Calculated properties

Q: What does r²SCAN+rVV10 + harmonic transition-state theory on rescaled r²SCAN geometries and vibrations give for B_i diffusion in hexagonal vanadium aluminum carbide (P63/mmc, #194) (in the fastest direction, within the (001) plane) (remark: not checked against measurements; most of the impurity would be trapped at vacancies, so a measured diffusivity would be lower)?
A: The log10 of the diffusivity in m²/s (100 °C) is -17.8, the log10 of the diffusivity in m²/s (400 °C) is -12.9, the log10 of the diffusivity in m²/s (800 °C) is -10.6, the activation energy of diffusion (Arrhenius slope at 400 °C) is 0.81 eV and the log10 of the diffusion prefactor D0 in m²/s (400 °C) is -6.8.

Q: What does PBE0-D3(BJ)/SMD//B3LYP-D4 give for Ge-O bond breaking by OH⁻(aq) in GeO2 modeled as a Ge(OH)3-OGe(OH)3 cluster (4 further explicit waters, etchant at 1 mol/L, associative path) (remark: this method missed its lab check)?
A: The Gibbs energy barrier at 25 °C (largest rise from the reactants or any minimum reached first) is 32.8 kJ/mol and the log10 of the Eyring rate per bond in s⁻¹ (25 °C, 1 mol/L of etchant) is 7.0.

Task: estimate the r²SCAN result for a Zn atom (bonded to 4 O at 1.93 to 2.29 Å) in amorphous In-Ga-Zn oxide (In:Ga:Zn = 2:1:2) (defect-free, quenched sample 7) (remark: such values missed their lab check; a learned potential made the glass).
Answer: quadrupole coupling C_Q of ⁶⁷Zn 35.0 MHz and field-gradient asymmetry η 0.65

Task: estimate the RPBE//rev-vdW-DF2 result for SiH3 adsorbed on Si-precovered Rh(211) with 3.7 Si atoms per nm² (1.07 nm² cell) (remark: the same calculation in rev-vdW-DF2 missed its lab check on clean surfaces; an adsorbed state may be short-lived; a bond is so stretched that an adsorbate may be little more than its pieces).
Answer: change in adsorption energy from the clean surface (positive if weaker) 0.14 eV

Q: What does PBE0-D3(BJ)/SMD//B3LYP-D4 give for the splitting of Ge(OH)F2-OSiH3 (model cluster for the oxide of SiGe) at its Ge–O bond by HF together with H3O⁺ in aqueous medium (3 further explicit waters, etchant at 1 mol/L, its parts already together, associative path) (remark: this method missed its lab check; the change with temperature is unreliable)?
A: The log10 of the Eyring rate per bond in s⁻¹ (80 °C, 1 mol/L of preassociated etchant) is 5.7.

Q: What does HSE give for a defect pair of an O substitutional and a B substitutional in diamond (carbon) (charge 0, spin 1/2, about Cs symmetry, nucleus: C with 4 C at 1.53 to 1.54 Å, 3.71 Å from the atom with the most spin, mean of 2 alike)?
A: The principal ¹³C hyperfine value (smallest in size) is 9.74 MHz, the principal ¹³C hyperfine value (middle in size) is 9.92 MHz, the principal ¹³C hyperfine value (largest in size) is 14.0 MHz and the core-polarization part of the isotropic ¹³C hyperfine coupling is -0.89 MHz.

Task: estimate the PBEsol ΔSCF on HSE06 geometries result for an O atom (bonded to 2 Si at 1.59 to 1.66 Å with an angle of 132°; 3.4 Å from the defect's centre; 1.3 Å into the amorphous SiO2 from the interface) at a Ge dangling bond (backed by three Si) (charge -1; 0.4 Å into the Si0.75Ge0.25 from the interface) in a stack of SiO2 film on a relaxed Si0.75Ge0.25(001) substrate (remark: atoms' shifts narrowly missed their lab check; one small model of the interface; the alloy is an ordered stand-in).
Answer: core-level O 1s binding-energy shift (relative to the same atom without the defect) -0.68 eV, initial-state part of the O 1s shift (relative to the same atom without the defect) -0.58 eV and final-state (screening) part of the O 1s shift (relative to the same atom without the defect) -0.10 eV

Q: What does ωB97X-D3(BJ) give for gaseous Se(NEt2)(OH)⁻ (doublet, anion of: (diethylamido)(hydroxo)selenium)?
A: The Hirshfeld charge on the Se atom is -0.14 e, the Hirshfeld charge on the diethylamido ligand is -0.44 e, the Hirshfeld charge on the hydroxo ligand is -0.42 e, the Hirshfeld spin population on the Se atom is 0.54, the Hirshfeld spin population on the diethylamido ligand is 0.24 and the Hirshfeld spin population on the hydroxo ligand is 0.22.

Task: estimate the r²SCAN with a full core hole result for an O atom (of a hydroxyl; neighbours Zn at 2.01 Å (which has 4 O), Zn at 2.03 Å (4 O), In at 2.19 Å (6 O); H at 1.004 Å; 1.0 Å from the defect) at interstitial H (charge +1; as a hydroxyl; nearest metals Zn at 2.4 Å, Zn at 2.4 Å, In at 2.6 Å, Zn at 2.7 Å and In at 2.9 Å) in a-InGaZnO4 obtained at a quenching rate of 3 K ps⁻¹ (1 eV broadening, energy scale calibrated to ZnO's measured peak) (remark: not checked against measurements; a learned potential made the glass).
Answer: peak cross-section of the O K-edge absorption (the only peak) 1.61 Mb

Q: What does RPBE on r²SCAN+rVV10 geometries give for the short-circuited TiN(111)/wz-AlN(0001)/TiN(111) heterostructure with each electrode terminated by its Ti plane (8 cation planes thick, rock-salt TiN strained to fit the film, abrupt single-domain model, with 2/3 N added for each outermost cation at its top interface, polarized toward the top interface) (remark: not checked against measurements; includes any change in the interface's reconstruction)?
A: The energy change from the stoichiometric interface (relative to N2 at 0 K, uncorrected) is -1.96 eV per N added.

Q: What does CCSD(T)//ωB97X-D3(BJ) give for the gas-phase dissociative electron attachment e⁻ + BMe2(NEt2) → BMe2 + NEt2⁻ (remark: not checked against measurements)?
A: The thermochemical threshold energy at 0 K is 4.60 eV.

Q: What does rev-vdW-DF2 give for the band of the C-H stretch of CH2 bonded to C and Ru (the lower in wavenumber of 2 such; one mode per cell) at the reacting site after the step Pt(MeCp)Me3 → C9H15Pt* + H* (Pt(MeCp)Me3 dissociates at a C-H bond of the ring's methyl) on Ru(0001), with a quarter layer of O in hcp hollows (2×2) (1.0 nm² cell) (remark: the product may have lower forms)?
A: The mean length of the stretching bonds is 1.108 Å.

Task: estimate the r²SCAN result for an O atom (bonded to 2 In and 1 Ga; 2.66 Å from the defect) at an O vacancy with one H 2.5 Å away (charge -1; as H on metal; the missing O was bonded to 3 In; the metals nearest to the vacant site are In at 1.6 Å, In at 1.9 Å, In at 2.2 Å, Ga at 3.2 Å and In at 3.5 Å) in amorphous In-Ga mixed oxide with a molar In-to-Ga ratio of 1:1 (remark: not checked against measurements; a learned potential made the glass; metals trap two of the electrons, and in HSE06 such forms are almost never as stable as charge +1; without the cell's charged background, about 0.2 eV higher per unit of positive charge; with the core hole its sign may differ).
Answer: initial-state O 1s binding-energy shift (relative to its element's mean in the defect-free film) -0.41 eV and initial-state O 1s binding-energy shift (relative to the same atom without the defect) 0.05 eV

Task: estimate the PBEsol ΔSCF on r²SCAN+rVV10 geometries result for a C atom (in C10H8Mg; bonded to H and 2 C, and to Ta of the surface; one of 2 alike) of reacted MgCp2 (split into C10H8Mg (on Ta) and 2 × H (on Ta)) on adsorbate-free Ta (110) facet (coverage 0.81 per nm²) (remark: not checked against measurements; other products may be lower).
Answer: core-level C 1s binding-energy shift (relative to C bonded to H, 2 C and Mg in gaseous MgCp2, after adding the adsorbate-free surface's work function) -1.17 eV

Task: estimate the r²SCAN+rVV10 result for zinc blende GaN with Be on 8.33% of the cation sites and Si on 8.33% of the cation sites (stress-free, one quasi-random Ga40Be4Si4N48 cell) (remark: not checked against measurements).
Answer: lattice constant a 4.420 Å

Q: What does HSE give for a Mn-on-Mo substitution in 2H-molybdenum diselenide (P63/mmc, #194)?
A: The distance from the Mn atom to its nearest neighbour, Se (charge -3) is 2.46 Å and the displacement of the Mn atom from the lattice site (charge -3) is 0.01 Å.

Task: estimate the binary-encounter-Bethe (BEB) theory on G0W0 levels//ωB97X-D3(BJ) result for gaseous CaH2 (name: calcium dihydride) (remark: this method missed its lab check).
Answer: peak total electron-impact ionization cross section 6.11 Å²

Q: What does B3LYP-D4/C-PCM give for the first transition state in the aqueous cleavage of the Ge-Ge bond of GeH2(GeH3)-GeH3 (a cluster model of germanium) by OH⁻ (4 further explicit waters, etchant at 1 mol/L, direct path with no adduct; at this point: Ge-O forms and Ge-Ge breaks)?
A: The Ge-Ge distance (bond to the leaving group) is 2.576 Å, the magnitude of the imaginary frequency is 81 cm-1, the Ge-O distance (forming bond) is 2.271 Å and the angle between the forming bond and the bond to the leaving group is 175 degrees.

Task: estimate the ωB97X-D3(BJ) result for HF oxidative addition at Rh(Me-amd)(CO)2 forming RhH(Me-amd)F(CO)2 in the gas phase (Me-amd: N,N'-dimethylacetamidinate) (remark: a species has a lower, rearranged form).
Answer: Hirshfeld charge on the Rh in the product 0.42 e

Q: What does LAK on r²SCAN geometries give for an O atom (bonded to 3 In and 1 Zn; 3.88 Å from the defect) at interstitial H (charge -1; as H on metal; nearest metals In at 1.8 Å, In at 1.9 Å, In at 3.0 Å, In at 3.4 Å and Zn at 3.7 Å) in amorphous In-Zn mixed oxide with a molar In-to-Zn ratio of 2:1 (remark: such values missed their lab check; a learned potential made the glass; usually not the lowest form at this charge; includes a lasting rearrangement of the glass)?
A: The quadrupole coupling C_Q of ¹⁷O is 3.27 MHz.

Task: estimate the HISS result for a defect pair of an O vacancy and a Sc-on-Hf substitution in monoclinic hafnium oxide (on the O site with 4 Hf neighbours at a mean 2.20 Å, net spin 0 μB at charge -1 and 1 μB at charge -2) (remark: the pair isn't bound at some charges; the host also self-traps holes; such values missed their lab check).
Answer: vertical emission energy if radiative (hole capture at charge -2) 5.51 eV

Task: estimate the harmonic transition-state theory on rev-vdW-DF2 result for cyclo[C(CH3)CH2CH2CH2CH]* + * → cyclo[C(CH3)CH2CH2CHCH]* + H* on Al-terminated ZrAl3(110) in the D0_23 structure (remark: this method missed its lab check on barriers).
Answer: log10 of the forward rate constant in s⁻¹ (200 °C) 3.5, log10 of the forward rate constant in s⁻¹ (300 °C) 5.2, log10 of the forward rate constant in s⁻¹ (400 °C) 6.3, log10 of the backward rate constant in s⁻¹ (300 °C, per site at unit coverages) 4.2 and log10 of the reaction probability per collision from the gas (300 °C) -5.2

Task: estimate the r²SCAN ΔSCF on r²SCAN+rVV10 geometries result for a Si atom (bonded to N and 3 C) of intact adsorbed SiMe3(NMe2) on non-crystalline Ta2O5 carrying 4.7 OH per nm² of surface (coverage 0.79 per nm²) (remark: its lab check passed, but had no case like this; one small patch, and a learned potential made the glass; the surface is metastable, as it has a lower form; at best metastable, as a reacted form is lower).
Answer: core-level Si 2p3/2 binding energy (from the vacuum level of the adsorbate-free surface, calibrated to one measured line) 105.24 eV

Q: What does rev-vdW-DF2 give for the reaction AlH(CH3)2* → Al(CH3)2* + H* on Al-terminated RuAl(100) precovered with 6.5 CH3 per nm² (1.07 nm² cell) (remark: this method missed its lab check on clean surfaces' barriers; the layer rearranges into a higher form than its reference, and a lower one may exist; an adsorbed state may be short-lived; the barrier may be too high, as the path starts above the reactants' lowest state)?
A: The reverse activation barrier from the separately adsorbed products is 0.96 eV.

Task: estimate the LAK on r²SCAN geometries result for CdTe (F-43m) with Na on 3.12% of the Cd sites (4.5×10²⁰ cm⁻³) (periodic array of neutral dopants, at the undoped r2SCAN+rVV10 lattice, no spin-orbit coupling) (remark: the same calculation in HSE06 missed its lab check).
Answer: calculated change in the band gap (undoped host with as many holes in jellium) 0.007 eV, rise of the absorption edge (undoped host with as many holes in jellium) 0.257 eV, optical effective mass (undoped host with as many holes in jellium) 0.622 m_e and unscreened plasma energy (undoped host with as many holes in jellium) 1.00 eV

Task: estimate the optB88-vdW on rev-vdW-DF2 geometries result for an ordered monolayer of the sulfonic acid C18H38O3S (R-SO3H → RSO3* + H*, R = octadecyl, H* on a surface anion) on bare AlN(10-10) (2.59 molecules per nm², 2 per cell) (remark: not checked against measurements).
Answer: reaction energy per molecule (from the uncoated surface and the gas, negative if favourable) -7.01 eV

Task: estimate the harmonic transition-state theory on optB88-vdW//rev-vdW-DF2 result for the surface reaction Mo((CH3)3CN)2(N(CH3)2)2* -> Mo(CH3C(CH2)(CH3)N)((CH3)3CN)(N(CH3)2)2* + H* on CO/Mo(321) at 5.4 CO per nm² (1.67 nm² cell) (remark: the same calculation in rev-vdW-DF2 missed its lab check on clean surfaces' barriers; may be too fast, as any rise to the separated fragments isn't counted).
Answer: log10 of the forward rate constant in s⁻¹ (200 °C) 6.8, log10 of the forward rate constant in s⁻¹ (300 °C) 8.0, log10 of the forward rate constant in s⁻¹ (400 °C) 8.7 and log10 of the reaction probability per collision from the gas (300 °C, if the layer doesn't block it) 0.0

Q: What does DD-r²SCAN give for a Cu-on-Ti substitution in antiferrodistortive strontium titanate (net spin 1 μB at charge +2 and 0 μB at charge +1) (remark: a lower electronic state was found; depends on the cell's size; may include a distortion of the host itself; such values missed their lab check)?
A: The effective phonon energy (charge +2, along the +2/+1 configuration coordinate) is 29 meV, the relaxation energy (charge +1, from the geometry of charge +2) is 1.52 eV, the Huang Rhys factor (charge +1, from the geometry of charge +2) is 41, the effective phonon energy (charge +1, along the +2/+1 configuration coordinate) is 33 meV and the emission width at 0 K (electron capture at charge +2) is 0.60 eV.

Q: What does r²SCAN give for the Si-site vacancy in the interface region of SiO2 on a 4H-SiC(1-100) substrate (1.0 Å into the 4H-SiC from interface 1, at a site bonded to 3 C + 1 O) (remark: one site in one model; one charge is only metastable; includes a wider rearrangement of the stack; its rebonding leaves an atom further out short of a bond; not converged with the cell's size; the same calculation in HSE06 missed its lab check)?
A: The transition level above valence band of 4H-SiC (-2/-3) is 3.20 eV and the transition level above valence band of 4H-SiC (-3/-4) is 3.07 eV.

Q: What does RPBE at r²SCAN's lattice give for a P-on-O substitution in alpha-alumina (charge +1, C1 symmetry)?
A: The bond length P-O (at the defect) is 1.874 Å.

Q: What does binary-encounter-Bethe (BEB) theory on G0W0 levels//ωB97X-D3(BJ) give for gaseous AlCl(NH2)2 (name: diamidochloroaluminium) (remark: not checked against measurements)?
A: The total electron-impact ionization cross section at 10 eV is 0.00565 Å², the total electron-impact ionization cross section at 12 eV is 0.417 Å², the total electron-impact ionization cross section at 15 eV is 1.88 Å², the total electron-impact ionization cross section at 20 eV is 4.60 Å², the total electron-impact ionization cross section at 30 eV is 8.31 Å² and the total electron-impact ionization cross section at 50 eV is 11.2 Å².

Q: What does r²SCAN+rVV10//rev-vdW-DF2 give for SiH4* → SiH3* + H* on Co/Si-terminated CoSi(100) with 2.6 acac per nm² (1.56 nm² cell, acac: acetylacetonate) (remark: the same calculation in rev-vdW-DF2 missed its lab check on clean surfaces' barriers; the barrier may be too high, as the path starts above the reactants' lowest state; the slab's lower magnetic state isn't used; the clean surface's cell may differ in width; the clean surface's value is doubtful)?
A: The energy of the transition state less that on the clean surface, both relative to the gas is 0.68 eV.